Computed values

Calculations on the reaction RuO4 → RuO3* + O* at a full inhibitor layer of benzenethiol (bound by PhSH → C6H5* + S* + ½ H2; 1.9 per nm²) on bare Ru(0001) surface (supercell area of 1.57 nm²) with optB88-vdW//r2SCAN+rVV10 (remark: not checked against measurements) yield a TS energy relative to separated reactants of -3.04 eV and a ΔETS = ETS(with inhibitor) − ETS(without inhibitor), best site on each surface of 1.52 eV.

Calculations on the reaction O-H* + Ru(PhEt)(Et-chd) → O-Ru(PhEt)(Et-chd·H)* (Ru(PhEt)(Et-chd) = (1-ethyl-1,4-cyclohexadiene)(ethylbenzene)ruthenium) at a full inhibitor layer of butylphosphonic acid (bound by BuPO3H2 + OH* → PC4H10O3* + H2O; 3.4 per nm²), less one molecule per cell, on amorphous SiO2 with 4.1 OH per nm² (1.45 nm² cell) with optB88-vdW//r2SCAN+rVV10 (remark: not checked against measurements; a spectator ligand has slipped on or left its metal; an unconfirmed saddle; one patch of a glass that a learned potential made; the slab has a lower form) yield a TS energy relative to separated reactants of 0.20 eV, an ETS − EIS, with the adsorbed state as initial state (IS) of 1.64 eV and a ΔETS = ETS(with inhibitor) − ETS(without inhibitor), best site on each surface of 1.37 eV.

Calculations on the reaction Hf(NMe2)4 → HfC8H24N4(H)* (in which the surface's O-H bond parts, with what it took from the surface in brackets; Hf(NMe2)4 = tetrakis(dimethylamido)hafnium) at a full inhibitor layer of hexamethyldisilazane (bound by SiMe3(NHSiMe3) + H* → SiC3H9* + SiC3H11N; 2.5 per nm²) on amorphous HfO2 with 6.7 OH per nm² (1.19 nm² cell) with ωB97M-V//r2SCAN+rVV10 (remark: not checked against measurements; one patch of a glass that a learned potential made) yield a TS energy relative to separated reactants of -0.51 eV, an ETS − EIS, with the adsorbed state as initial state (IS) of 0.40 eV and a ΔETS = ETS(with inhibitor) − ETS(without inhibitor), best site on each surface of 2.13 eV.

Calculations on the reaction HfCl4 → HfCl3* + Cl* at a full inhibitor layer of methanethiol (bound by MeSH → CH3S* + ½ H2; 8.1 per nm²) on bare W(110) (1.48 nm² cell) with optB88-vdW//r2SCAN+rVV10 (remark: not checked against measurements; other bonds change too; the inhibitors move aside, over an unknown barrier) yield a TS energy relative to separated reactants of -0.78 eV and a ΔETS = ETS(with inhibitor) − ETS(without inhibitor), best site on each surface of 1.67 eV.

Calculations on the reaction OH* + BuCCH → C6H9* + H2O (BuCCH = 1-hexyne) on a-Al₂O₃ with a surface OH coverage of 7.2 per nm² (supercell area of 1.11 nm²) with rev-vdW-DF2//r2SCAN+rVV10 (remark: r2SCAN+rVV10 missed its lab check on barriers; one patch of a glass that a learned potential made; the slab has a lower form) yield a TS energy relative to separated reactants of 0.48 eV.

With r2SCAN+rVV10, we obtain for the reaction Si-C + H2 → Si-H + H-C of one molecule with one Si-C bond in OSG network (SiCOH) of composition Si₃₂C₁₆O₄₈H₃₂ whose bridging units are 25% CH₂ (lowest among the bonds of this kind examined) (remark: barely checked against measurements; the glass is a bond-switching model; probably about 0.2 eV too low, to judge by coupled cluster on molecules) a reaction barrier measured from the free molecule and the empty glass of 2.59 eV.

Calculations on the reaction N-H* + Hf(NMe2)4 → N-Hf(NMe2)3* + HNMe2 (Hf(NMe2)4 = tetrakis(dimethylamido)hafnium) at a full inhibitor layer of dichlorodimethylsilane (bound by SiMe2Cl2 + H* → SiC2H6Cl* + HCl; 2.6 per nm²), less one molecule per cell, on non-crystalline Si₃N₄ with 4.3 surface NH₂ and 4.3 surface NH per square nanometer (supercell area of 1.16 nm²) with r2SCAN+rVV10 (remark: not checked against measurements; its edge-sharing tetrahedra may be unusually reactive; one patch of a glass that a learned potential made; the slab has a lower form) yield a TS energy relative to separated reactants of 0.03 eV, an ETS − EIS, with the adsorbed state as initial state (IS) of 0.92 eV, a ΔETS = ETS(with inhibitor) − ETS(without inhibitor), best site on each surface of 0.94 eV, a reaction energy from the separated reactants to the adsorbed products of -1.02 eV and a reaction energy including product desorption, relative to the separated reactants of -0.63 eV.

With optB88-vdW//r2SCAN+rVV10, we obtain for the reaction [C5H7O2]* + Ru(EtCp)(dmpd) → dmpd* + [C5H7O2]Ru(EtCp)* (Ru(EtCp)(dmpd) = (2,4-dimethylpentadienyl)(ethylcyclopentadienyl)ruthenium) at a full inhibitor layer of acetylacetone (enol) (bound by Hacac → C5H7O2* + ½ H2; 3.4 per nm²) on pristine TiN(100) (supercell area of 1.78 nm²) (remark: not checked against measurements; from a constrained structure, not a true saddle) a TS energy relative to separated reactants of 5.79 eV.